Simulation summary

Compound, System, Functional, Activation barrier relative to the adsorbed reactant [eV]
the reaction HCOOH* → HCO* + OH* on Mo(110) precovered with 2.7 CH2CHCH2 per nm², 1.12 nm² cell, RPBE//rev-vdW-DF2, 0.38